Simulation summary

At the PBE+D3(BJ) level, S incorporated on the Se sublattice (site 3 of 4) in ordered In0.25Ga0.75Se [P3m1, trigonal] (1 in 16) shows an a-axis lattice constant of 3.826 Å, a lattice parameter c of 16.07 Å, a mean dopant-site bond length (CN = 3) of 2.400 Å and a ΔV_atom/V_atom of -0.696 %.
At the r2SCAN meta-GGA level, Co2PdNi2 [I4mm, tetragonal] shows an electronic density of states near the Fermi level (within about 0.2 eV) of 0.823 states/eV per atom, an electron spin polarization in an energy window around E_F of -64.08 % and a largest single-site spin moment (m_max) of 2.020 μ_B.
According to GGA-PBE, ordered MgSi0.5Ge0.5O3 [Cm, monoclinic] has a calculated max. energy gap near E_F of 3.414 eV and a calculated energy of the lowest unoccupied state relative to the highest occupied state of 3.414 eV.
According to r2SCAN+rVV10, an ultrathin sheet of LiBiCl2Br2 [Cmmm, orthorhombic] (2 layers) has an energy of cleavage of 0.23 J/m².
At the GGA-PBE level, a (10-10) slab of hexagonal FeGe [P6/mmm, hexagonal] (5.7 Å film) shows an electron work function of 4.44 eV.
According to DFT-LDA, GeBiSbSe4 [R3m, rhombohedral] has a calculated E_g^dir of 0.316 eV.
At the GGA-PBEsol level, F incorporated on the N sublattice (next to 4 Ta and 2 W) in TaWN2 [Pmm2, orthorhombic] (12.5% F) shows an a-axis lattice constant of 2.886 Å, a b lattice parameter of 2.909 Å, a lattice parameter c of 5.048 Å and a ΔV_atom/V_atom of 2.550 %.
According to r2SCAN meta-GGA, a (0001) slab of Sr3CrN3 [P63/m, hexagonal] (13.1 Å film) (remark: doubtful: it includes the strain energy of another functional's geometry) has a specific surface energy of 0.74 J/m².